formula; system; theory; remark; NQCC C_Q for ¹⁷O [MHz]
amorphous InGaZnO4 cooled from the melt at 3 K/ps; "O atom (bonded to 2 In and 2 Ga; 2.69 Å from the defect) at an O vacancy holding one H (charge -1; as H on metal; the missing O was bonded to 1 In, 1 Ga and 2 Zn; nearest metals Zn at 1.6 Å, Zn at 1.9 Å, Ga at 2.2 Å, In at 2.6 Å and Ga at 3.0 Å)"; LAK on r2SCAN geometries; "such values missed their lab check; a learned potential made the glass; metals trap two of the electrons, and in HSE06 such forms are almost never as stable as charge +1"; -3.75